First-principles data

When monoclinic C₉H₁₉BN₄O₅ in No. 9 is calculated with r2SCAN+rVV10 shifted to the HSE06 gap, the lowest photon energy with direct absorption coefficient α_dir ≥ 1 μm⁻¹ is 6.22 eV, the calculated absorption onset energy minus bandgap is 0.42 eV, the lowest photon energy with direct absorption coefficient α_dir ≥ 10 μm⁻¹ is 8.68 eV, the coefficient of direct absorption for 589 nm light is 0.00 per μm and the photovoltaic efficiency limit of a 0.5 μm film from direct optical transitions is 0.0 %.
When trigonal Cu₃P₂Se₈ in No. 164 is calculated with r2SCAN+rVV10, the magnetic moment per atom is 0.00 μB/atom.
We ran r2SCAN+U shifted to the HSE06 gap on BaMoSbO6 in P312 and found that its calculated absorption onset energy minus bandgap is 0.25 eV, its lowest photon energy with direct absorption coefficient α_dir ≥ 10 μm⁻¹ is 3.40 eV, its coefficient of direct absorption for 589 nm light is 0.00 per μm and its photovoltaic efficiency limit of a 0.5 μm film from direct optical transitions is 12.8 %.
We ran r2SCAN+U on orthorhombic lanthanum iron americium oxide LaFe₂AmO₆ in No. 31 and found that its enthalpy of formation is -2.69 eV atom⁻¹.
When triclinic KPbHF₆ in No. 1 is calculated with DFT-r2SCAN, the EFG Vzz (K) is -1.01 ×10²¹ V/m², the potassium electric field gradient (EFG) asymmetry parameter is 0.92, the magnitude of CQ(K) is 1.47 MHz, the maximum potassium nuclear quadrupole resonance (NQR) frequency is 0.833 MHz, the EFG Vzz (Pb) is -22.0 ×10²¹ V/m² and the lead electric field gradient (EFG) asymmetry parameter is 0.78.
When ilesite (MnSO₄·4H₂O) is calculated with r2SCAN+U+rVV10, the shortest H–O bond length is 0.97 Å, the shortest S–O bond length is 1.47 Å and the shortest Mn–O bond length is 2.15 Å.
When Sr4Mg3Zn2 in C2/m is calculated with DFT-r2SCAN, the cell volume per atom is 33.4 Å³ per atom.
When C12H16O6 in P-1 is calculated with DFT-r2SCAN, the r2SCAN gap without SOC is 5.28 eV.
When orthorhombic Ag₂PdCl₂F₂ in No. 64 is calculated with DFT-r2SCAN, the EFG Vzz (F) is 15.0 ×10²¹ V/m² and the fluorine electric field gradient (EFG) asymmetry parameter is 0.46.
When monoclinic Ge₂BrF₄ in No. 5 is calculated with DFT-HSE06, the calculated bandgap energy is 4.46 eV.
When orthorhombic barium calcium platinum silicide BaCaPtSi₃ in No. 69 is calculated with DFT-r2SCAN, the ħω_p is 2.78 eV, the rms band velocity at the Fermi level is 3.85 ×10⁵ m/s, the ρλ is 27.0 ×10⁻¹⁶ Ω m², the plasma frequency along the direction where it is lowest is 1.58 eV, the maximum plasma energy ħω_p is 3.33 eV and the resistivity × MFP along the best axis is 19.1 ×10⁻¹⁶ Ω m².
When WMnP in Pnma is calculated with DFT-r2SCAN, the size of the spin moment per tungsten atom with spin-orbit interaction included is 0.26 μ_B and the size of the spin moment per manganese atom with spin-orbit interaction included is 2.10 μ_B.